* VNiSi (Pnma, no. 62): DFT-r2SCAN net moment 0.00 μB per atom
* Sc$_3$V$_2$C$_4$ (R$\bar{3}$m, no. 166): DFT-r2SCAN shear modulus 80 GPa, Young's modulus 202 GPa
* Y$_2$Hf$_3$N$_6$ (C2/m, no. 12): DFT-HSE06 calculated least direct gap 1.90 eV, calculated band gap with spin-orbit coupling 1.39 eV
* Rh$_2$MnSb (I4/mmm, no. 139): DFT-r2SCAN shear modulus 75 GPa, Young's modulus 197 GPa